{"formula": "α-Al2O3", "sg": "R-3c, No. 167", "case": "Fe in an interstitial position, charge state +2", "xc": "r²SCAN", "remark": "the ground state's spin is unsure", "O Bader charge (mean of 6 atoms, 2.0 Å from defect centre) [e]": -1.57, "Al Bader charge (mean of 2 atoms, 2.2 Å from defect centre) [e]": 2.49, "Al Bader charge (mean of 6 atoms, 2.8 Å from defect centre) [e]": 2.51, "QTAIM charge of a single O atom 3.3 Å away from the defect centre [e]": -1.67}
{"formula": "freestanding (101)-oriented nonpolar Pbcn HfO2 thin film with a thickness of 8 cation layers", "case": "indexed with a = 4.9 Å, b = 5.7 Å, c = 5.2 Å, coverage of 3 H2O per 41 Å² on each surface", "xc": "LDA on r2SCAN+rVV10 geometries", "remark": "the same calculation in r2SCAN+rVV10 missed its lab check; the bare film is only metastable", "mean H2O uptake energy per molecule, relative to the adsorbate-free film (negative if downhill) [eV]": -1.850}
{"formula": "reaction Co(iPr-dad)2* → Co(iPr-dad)* + iPr-dad* on Si-terminated CoSi2(111) precovered with 6.1 H per nm²", "case": "1.49 nm² cell, iPr-dad: 1,4-diisopropyl-1,4-diazabutadiene", "xc": "r2SCAN+rVV10//rev-vdW-DF2", "remark": "the same calculation in rev-vdW-DF2 missed its lab check on clean surfaces' barriers; a structure isn't fully relaxed; any barrier to entering the layer is left out", "Ea,app (from the gas-phase reactant) [eV]": -0.10}
{"formula": "fluorinated anatase-phase TiO2(001) with 4.7 nm⁻² terminal F, after adsorbing 4.7 nm⁻² of HF", "case": "1.28 nm^2 surface supercell", "xc": "HSE06//r2SCAN+rVV10", "remark": "a rebuilt layer, which a real surface needn't reach", "E_HOMO of the slab's top half (vs. vacuum level) [eV]": -8.89, "vacuum-referenced CBM projected on the upper half of the slab [eV]": -5.05}